First-principles data

Formula, Case, Method, Remark, log10 uptake rate on Cu(111) minus log10 uptake rate on Al2O3 at 150 °C
bare Cu(111) as against amorphous Al2O3 with 7.2 × 10¹⁴ OH/cm², "initial uptake of isopropoxodimethylaluminium after the inhibitor (dimethylamino)trimethylsilane (100 Pa; a layer with a one-molecule gap in each cell wherever it stays), at 10 Pa precursor", transition-state theory on optB88-vdW//r2SCAN+rVV10 (no better than guessing on published processes), "r2SCAN+rVV10 missed its lab check on sticking probabilities; first steps on ideal surfaces, not a film's selectivity; one patch of a glass that a learned potential made; the slab has a lower form; this approach missed its lab check on selectivity", -0.1